[hybrid DFT (HSE06)] TaW5Nb2 (#139), cell parameters taken from TaW5Mo2: density of states within about 0.2 eV of the Fermi level = 0.409 states/eV per atom
[DFT (r2SCAN)] TaZnSi2 (#123), cell parameters taken from TaZnAl2: density of states within about 0.2 eV of the Fermi level = 0.583 states/eV per atom, Drude plasma energy (mean over directions) = 7.434 eV, Drude plasma energy (in the basal plane) = 7.223 eV, Drude plasma energy (along c) = 7.839 eV, resistivity times mean free path, ρλ (mean over directions) = 7.127 10⁻¹⁶ Ω m², resistivity times mean free path, ρλ (in the basal plane) = 7.516 10⁻¹⁶ Ω m²
[DFT-PBEsol] GeSb2Se2Te2 (R-3m): density of states within about 0.2 eV of the Fermi level = 0.116 states/eV per atom, shear modulus (Hill average) = 33.78 GPa, Young's modulus (Hill average) = 84.52 GPa, elastic constant C11 = 97.39 GPa, elastic constant C12 = 21.66 GPa, elastic constant C13 = 46.83 GPa
[hybrid DFT (HSE06)] ReCoGe (#194): density of states within about 0.2 eV of the Fermi level = 0.949 states/eV per atom
[optB88-vdW] MoRh (#187): density of states within about 0.2 eV of the Fermi level = 0.962 states/eV per atom, mean Fermi velocity = 4.777 10⁵ m/s, Drude plasma energy (mean over directions) = 6.907 eV, Drude plasma energy (in the basal plane) = 7.146 eV, Drude plasma energy (along c) = 6.403 eV, resistivity times mean free path, ρλ (mean over directions) = 5.941 10⁻¹⁶ Ω m²
[LDA (VWN)] VPt2S3Se3 (#156): density of states within about 0.2 eV of the Fermi level = 0.322 states/eV per atom, spin polarisation near the Fermi level = 66.82 %, largest spin moment on one atom = 1.228 μB
[hybrid DFT (HSE06)] NbAuLi (Cmme), on the lattice of NbAuAg: density of states within about 0.2 eV of the Fermi level = 0.345 states/eV per atom
[r2SCAN+D4] AuBeAs (#186): density of states within about 0.2 eV of the Fermi level = 0.075 states/eV per atom
[vdW-DF3-opt1] RhNi2Al3 (#164): density of states within about 0.2 eV of the Fermi level = 0.543 states/eV per atom
[DFT (LDA)] Ta2WIr (#225) (remark: doubtful): density of states within about 0.2 eV of the Fermi level = 0.674 states/eV per atom, mean Fermi velocity = 4.443 10⁵ m/s
[DFT (LDA)] ScPt2Ga4 (#166): density of states within about 0.2 eV of the Fermi level = 0.242 states/eV per atom
[DFT (LDA)] L12 Ni3Fe (Pm-3m), -2% uniaxial strain along [110]: density of states within about 0.2 eV of the Fermi level = 0.846 states/eV per atom, mean Fermi velocity = 2.597 10⁵ m/s, spin polarisation near the Fermi level = -62.82 %, largest spin moment on one atom = 2.701 μB, energy relative to the unstrained cell = 4.464 meV/atom, uniaxial stress, positive in tension = -7.059 GPa [experiment: unstrained Ni3Fe (Cu3Au type, Pm-3m): ordered moment = 2.97 μB (for Fe, ordered, neutron diffraction)]
[DFT-PBEsol] hexagonal close-packed Al, -0.8% axial strain in the [0001] direction: density of states within about 0.2 eV of the Fermi level = 0.409 states/eV per atom, mean Fermi velocity = 15.03 10⁵ m/s, energy relative to the unstrained cell = 0.371 meV/atom, uniaxial stress, positive in tension = -1.109 GPa
[DFT-PBEsol] Mo6GeSi (Pm-3): density of states within about 0.2 eV of the Fermi level = 0.500 states/eV per atom, shear modulus (Hill average) = 133.9 GPa, Young's modulus (Hill average) = 343.4 GPa, elastic constant C11 = 484.7 GPa, elastic constant C12 = 151.6 GPa, elastic constant C44 = 115.7 GPa
[AM05] Ta2WB6 (R-3m): density of states within about 0.2 eV of the Fermi level = 0.397 states/eV per atom
[DFT-PBEsol] SrMg2Al2 (#139), cell parameters taken from SrMg2In2: density of states within about 0.2 eV of the Fermi level = 0.497 states/eV per atom
[r2SCAN-L] RuAl7 (#123): density of states within about 0.2 eV of the Fermi level = 0.403 states/eV per atom
[MS-PBEl] L12 ZrPt3 (#221): density of states within about 0.2 eV of the Fermi level = 0.126 states/eV per atom
[DFT-PBEsol] Cu8Ga (#139): density of states within about 0.2 eV of the Fermi level = 0.308 states/eV per atom
[hybrid DFT (HSE06)] Si3C (#44), -3% (001) biaxial strain: density of states within about 0.2 eV of the Fermi level = 0.112 states/eV per atom, energy relative to the unstrained cell = 23.02 meV/atom, mean in-plane stress, positive in tension = -7.780 GPa
[DFT-PBEsol] CdZnO2 (I41/amd): density of states within about 0.2 eV of the Fermi level = 0.122 states/eV per atom, shear modulus (Hill average) = 54.17 GPa, Young's modulus (Hill average) = 146.1 GPa, elastic constant C11 = 219.1 GPa, elastic constant C12 = 112.9 GPa, elastic constant C13 = 132.3 GPa
[WC] YLaPdCu (#216), cell parameters taken from YScPdCu: density of states within about 0.2 eV of the Fermi level = 0.789 states/eV per atom, mean Fermi velocity = 4.104 10⁵ m/s
[HSEsol] MAX-phase Ta2GaC: density of states within about 0.2 eV of the Fermi level = 0.293 states/eV per atom
[TM] BaPtSi3 (#107): density of states within about 0.2 eV of the Fermi level = 0.325 states/eV per atom